First-principles data

Calculations on chlorine on the Co sublattice at the Σ11 (113)[1-10] symmetric tilt grain boundary in fluorite CoSi2 (1.07 solute atoms per nm²) with DFT-r2SCAN yield a shortest Cl-Co distance of 2.27 Å, a shortest Cl-Si distance of 2.30 Å and an expansion normal to the boundary, relative to the clean one of 0.11 Å.

Calculations on the elementary step Mo(NH3)Br4* → MoBr4* + NH3* on the Mo/N termination of β-Mo2N(001) with harmonic transition-state theory on rev-vdW-DF2 (remark: this method missed its lab check on barriers; no saddle was found on the path) yield a log10 of the forward rate constant in s⁻¹ (200 °C) of 4.5, a log10 of the forward rate constant in s⁻¹ (300 °C) of 6.8 and a log10 of the forward rate constant in s⁻¹ (400 °C) of 8.4.

Calculations on the gas-phase dissociative ionization e⁻ + InMe(nBu) → InMe + nBu⁺ (rearranged) + 2 e⁻ with B2GP-PLYP-D3(BJ)//ωB97X-D3(BJ) (remark: not checked against measurements) yield a thermochemical threshold energy at 0 K of 7.91 eV.

With TASK, we obtain for an O vacancy with an extra NH near the interface between amorphous InGaZnO4 and its amorphous SiO2 overlayer (structural model 2) (2.3 Å into the amorphous InGaZnO4 from interface 1) (remark: one site in one model; one charge is only metastable; the glass itself may hold the carrier; the passivant doesn't stay bonded at the defect; includes a wider rearrangement of the stack; an unsure charge correction; the same calculation in HSE06 missed its lab check) a transition level above valence band of amorphous InGaZnO4 (+4/+3) of -0.20 eV.

Calculations on tetrakis(dimethylamido)hafnium adsorbed on a full inhibitor layer of ethanol (bound by EtOH + OH* → C2H5O* + H2O; 4.1 per nm²) on amorphous TiO2 film surface with an areal OH density of 4.1/nm² (1.46 nm² cell, gas at 10 Pa) with transition-state theory on rev-vdW-DF2//r²SCAN+rVV10 (remark: not checked against measurements; one patch of a glass that a learned potential made; with estimated vibrations) yield a log10 of the equilibrium fractional coverage by the intact molecule, ignoring reactions (250 °C) of -6.7.

With PBEsol on rescaled r²SCAN geometries (VASP), we obtain for Zn_Al at the ISF on the (111) plane in cubic Al (Fm-3m) (remark: not checked against measurements) a segregation energy (on the site nearest the fault plane, negative if bound) of 0.008 eV and a segregation energy (on the lowest site near the fault, negative if bound) of -0.010 eV.

With rev-vdW-DF2, we obtain for Ru(cymene) adsorbed on Ru(10-11) (cymene: p-cymene) a net Bader charge on the adsorbate of 0.23 e, a work function change on adsorption (one adsorbate per 1.59 nm²) of -1.03 eV and a highest harmonic wavenumber of the adsorbate of 3118 cm-1.

Calculations on NH adsorbed on Si-terminated Mo3Si(110) with r²SCAN+rVV10//rev-vdW-DF2 (remark: the same calculation in rev-vdW-DF2 missed its lab check) yield a formation energy (against NH3(g) and H2(g)) of -0.28 eV.